Computed values

When a Li dopant on a Hf site (LiHf) in monoclinic HfO₂ (space group No. 14) (total magnetic moment 2 μB for q = +1 and 1 μB for q = 0) is calculated with DD-r2SCAN (remark: the same atoms are lower as another defect; such values missed their lab check), the effective phonon energy (charge +1, along the +1/0 configuration coordinate) is 33 meV, the relaxation energy (charge 0, from the geometry of charge +1) is 1.57 eV, the Huang Rhys factor (charge 0, from the geometry of charge +1) is 36, the effective phonon energy (charge 0, along the +1/0 configuration coordinate) is 40 meV and the emission width at 0 K (electron capture at charge +1) is 0.59 eV.
We ran r2SCAN meta-GGA on a S dopant on an O site (SO) in InGaZnO₄ (space group No. 10) (cations ordered, O site, first shell of 2 Ga + 2 Zn with mean distance 2.03 Å, m_tot = 1 μB at q = +1 and 0 μB at q = 0, metastable (not lowest-energy) state at q = 0) (remark: one charge is never the lowest (negative U); such values missed their lab check) and found that its effective phonon energy (charge +1, along the +1/0 configuration coordinate) is 25 meV, its relaxation energy (charge 0, from the geometry of charge +1) is 0.55 eV, its Huang Rhys factor (charge 0, from the geometry of charge +1) is 14, its effective phonon energy (charge 0, along the +1/0 configuration coordinate) is 28 meV and its emission width at 0 K (electron capture at charge +1) is 0.39 eV.